formula	symmetry	system	theory	result
GaBiS2	R-3m	-	DFT (r2SCAN)	volume 23.8 Å³/atom
YCo4Sn2Ge4	I-42m	(100) surface, 9.8 Å film	hybrid DFT (HSE06)	work function 4.56 eV